Computed values

Within DFT (r2SCAN), the bcc Mo Σ3(110) twist GB with C solute (1.19 solutes per nm² of boundary) (remark: this method missed its lab check) is found to have a min. E_seg, E(most stable segregation site) − E(most stable site in bulk Mo) of -1.27 eV.